First-principles data

Calculations on trigonal CsPdO6Br in P312, trigonal with PBEsol yield a calculated Eg^dir of 1.383 eV. With r2SCAN, we obtain for rhombohedral NaBi2TaO6 (sodium bismuth tantalum oxide) in R3, rhombohedral ((10-10) biaxial strain, ε = -1.5%) a lowest optical phonon frequency at Γ (imaginary shown as negative) of 75.35 cm⁻¹, a mean high-frequency relative permittivity of 5.113 and a directionally averaged long-wavelength refractive index of 2.261.